First-principles data

Cu2InAlO4 [#187]
functional: SevenNet-0 (machine-learned potential)
elastic constant C44: 15.96 GPa

MnFeNi2 [#119]
functional: MACE-MPA-0 (machine-learned potential)
elastic constant C44: 115.5 GPa
Poisson's ratio (Hill average): 0.270
longitudinal speed of sound in a polycrystal: 5.807 km/s
transverse speed of sound in a polycrystal: 3.260 km/s
elastic Debye temperature: 476.6 K

K2Ba3SrCa2 [R3m]
functional: PET-OMAD-S (machine-learned potential)
elastic constant C44: 2.15 GPa
highest zone-centre vibration of the computed cell: 110.0 cm⁻¹
energy of mixing from K2Ba3Sr3 and K2Ba3Ca3 in the R3m structure: -7.623 meV/atom

PdZnAl4 [#97]
functional: PET-OMat-S (machine-learned potential)
elastic constant C44: 10.55 GPa
Poisson's ratio (Hill average): 0.406
longitudinal speed of sound in a polycrystal: 5.026 km/s
transverse speed of sound in a polycrystal: 2.000 km/s
elastic Debye temperature: 266.2 K

PtCuAl3 [#156]
functional: PET-MAD-S 1.6 (machine-learned potential)
elastic constant C44: 70.25 GPa
Poisson's ratio (Hill average): 0.234
longitudinal speed of sound in a polycrystal: 5.635 km/s
transverse speed of sound in a polycrystal: 3.319 km/s
elastic Debye temperature: 440.2 K

Pb3CdS4 [#166]
functional: PET-OMat-S (machine-learned potential)
elastic constant C44: 25.98 GPa
Poisson's ratio (Hill average): 0.341
longitudinal speed of sound in a polycrystal: 3.412 km/s
transverse speed of sound in a polycrystal: 1.678 km/s
elastic Debye temperature: 190.8 K

CaBe2CS [#156]
functional: PET-OMat-S (machine-learned potential)
elastic constant C44: 61.22 GPa

MgIn2TiN4 [#187]
functional: PET-OMAD-S (machine-learned potential)
elastic constant C44: 80.60 GPa
Poisson's ratio (Hill average): 0.352
longitudinal speed of sound in a polycrystal: 6.257 km/s
transverse speed of sound in a polycrystal: 2.988 km/s
elastic Debye temperature: 423.5 K

YAgF4 [#166]
functional: SevenNet-l3i5 (machine-learned potential)
elastic constant C44: 9.82 GPa
Poisson's ratio (Hill average): 0.370
longitudinal speed of sound in a polycrystal: 4.352 km/s
transverse speed of sound in a polycrystal: 1.977 km/s
elastic Debye temperature: 266.1 K

Fe2CoNi [P4/mmm]
functional: EAM (force field)
elastic constant C44: 116.0 GPa

FeNi2 [I4/mmm]
functional: SevenNet-l3i5 (machine-learned potential)
elastic constant C44: 115.5 GPa

In3Sb2P [#119]
functional: PET-OMat-S (machine-learned potential)
elastic constant C44: 28.28 GPa
highest zone-centre vibration of the computed cell: 258.0 cm⁻¹
Poisson's ratio (Hill average): 0.277
Vickers hardness (empirical estimate): 3.356 GPa
longitudinal speed of sound in a polycrystal: 3.726 km/s
transverse speed of sound in a polycrystal: 2.068 km/s

ScGaAlInO6 [#146]
functional: SevenNet-l3i5 (machine-learned potential)
elastic constant C44: 71.02 GPa
highest zone-centre vibration of the computed cell: 641.6 cm⁻¹
energy of mixing from ScGaAl2O6 and ScGaIn2O6 in the R3 structure: 15.26 meV/atom
Poisson's ratio (Hill average): 0.300
longitudinal speed of sound in a polycrystal: 7.070 km/s
transverse speed of sound in a polycrystal: 3.778 km/s

MgZnSi2O6 [R3]
functional: rigid-ion Morse (force field)
elastic constant C44: 63.71 GPa
Poisson's ratio (Hill average): 0.322
longitudinal speed of sound in a polycrystal: 8.249 km/s
transverse speed of sound in a polycrystal: 4.229 km/s
elastic Debye temperature: 674.0 K

CuZnS2 [#115]
functional: PET-OMAD-S (machine-learned potential)
elastic constant C44: 28.22 GPa

HgZn5S3Se3 [#156]
functional: MACE-MPA-0+D3(BJ) (machine-learned potential)
elastic constant C44: 21.14 GPa